Computed values

r2SCAN+rVV10 run on free-standing Hf0.5Zr0.5O2 slab (parent phase: monoclinic P21/c, orientation: (001), cation layers: 6), Hf and Zr in alternate planes, with 2 NH3 taken up on each face per 27 Å² cell (remark: not checked against measurements; sensitive to the arrangement of H) finished: layer-averaged bond length for cation layer 1 (layer 1 at the face with the higher vacuum level) = 2.146 Å, layer-averaged bond length for cation layer 2 (layer 1 at the face with the higher vacuum level) = 2.133 Å, layer-averaged bond length for cation layer 3 (layer 1 at the face with the higher vacuum level) = 2.134 Å, layer-averaged bond length for cation layer 4 (layer 1 at the face with the higher vacuum level) = 2.134 Å, layer-averaged bond length for cation layer 5 (layer 1 at the face with the higher vacuum level) = 2.133 Å, layer-averaged bond length for cation layer 6 (layer 1 at the face with the higher vacuum level) = 2.145 Å
DFT-PBEsol run on Cu2 on S-deficient monolayer MoS2 (freestanding, one S vacancy per 16 top S sites), lowest form found, unreacted with the surface (remark: the same calculation in r2SCAN+rVV10 missed its lab check; a much lower form may have been missed) finished: formation energy per atom relative to the bulk metal = 1.17 eV, average energy per atom needed to remove all atoms of the cluster from the surface to vacuum as free atoms = 2.91 eV